crystal; symmetry; case; theory; remark; result
MgGa3; I4/mmm; -; r2SCAN+D4; -; D(E) averaged from about 0.4 eV below to about 0.4 eV above EF 0.321 states/eV per atom
TiSi2; P3_212, no. 153; Bi_Ti, 1-in-9 replacement; DFT (LDA); -; D(E) averaged from about 0.4 eV below to about 0.4 eV above EF 0.421 states/eV per atom
Ni3Si; Pm-3m; Re substituting for Si, 1 in 8; HISS; -; D(E) averaged from about 0.4 eV below to about 0.4 eV above EF 0.297 states/eV per atom
Mg5CuZn4; P4/mmm, no. 123; Zn_Mg⁰ (site 3 of 3), 40-site supercell; DFT (PBEsol); -; D(E) averaged from about 0.4 eV below to about 0.4 eV above EF 0.301 states/eV per atom
RhPdIn2; P4/mmm, no. 123; -; DFT (r2SCAN); -; D(E) averaged from about 0.4 eV below to about 0.4 eV above EF 0.416 states/eV per atom
PdNi2S4; I4_1/amd, no. 141; Va_Ni⁰, 28-site supercell; N12; -; D(E) averaged from about 0.4 eV below to about 0.4 eV above EF 0.615 states/eV per atom
NbV2; P6_3/mmc, no. 194; -; DFT (PBEsol); -; D(E) averaged from about 0.4 eV below to about 0.4 eV above EF 1.018 states/eV per atom
In2Ga3Sb5; F222; Ge substituting for Sb (next to 4 In and 2 Sb), 1 in 15; DFT (r2SCAN); -; D(E) averaged from about 0.4 eV below to about 0.4 eV above EF 0.377 states/eV per atom
Ba2Au3Zn4Ge; P-4m2, no. 115; Va_Zn⁰ (site 2 of 3), 30-site supercell; DFT (r2SCAN); -; D(E) averaged from about 0.4 eV below to about 0.4 eV above EF 0.419 states/eV per atom
AcMnOTe2; C2/m, no. 12; H_i⁰, 30-site supercell; DFT (PBEsol); not the ground state; "D(E) averaged from about 0.4 eV below to about 0.4 eV above EF 0.351 states/eV per atom; DOS spin polarization near EF 30.94 %; total spin moment per cell 23.5 μB; highest spin magnetic moment among all atomic sites 3.722 μB"
Pd4Ag5; C2/m, no. 12; Pt_Pd (next to 8 Ag and 4 Pd), 1-in-16 replacement; DFT (PBEsol); -; D(E) averaged from about 0.4 eV below to about 0.4 eV above EF 0.522 states/eV per atom
Ca2PtAu; Fm-3m, no. 225; Va_Pt⁰, 32-site supercell; HSE12s; -; D(E) averaged from about 0.4 eV below to about 0.4 eV above EF 0.409 states/eV per atom
Fe3Co3Ni; I4mm, no. 107; -; BEEF-vdW; -; "D(E) averaged from about 0.4 eV below to about 0.4 eV above EF 0.937 states/eV per atom; DOS spin polarization near EF -64.88 %; highest spin magnetic moment among all atomic sites 2.704 μB"
Ru6CoAg; P4/mmm, no. 123; Ag_Co⁰, 32-site supercell; hybrid DFT (HSE06); -; D(E) averaged from about 0.4 eV below to about 0.4 eV above EF 0.894 states/eV per atom
MgRuAs; Pnma; neutral N interstitial, 24-atom cell; DFT (PBEsol); -; D(E) averaged from about 0.4 eV below to about 0.4 eV above EF 0.423 states/eV per atom
LaScTiIr2; I-4m2, no. 119; -; hybrid DFT (HSE06); -; D(E) averaged from about 0.4 eV below to about 0.4 eV above EF 0.729 states/eV per atom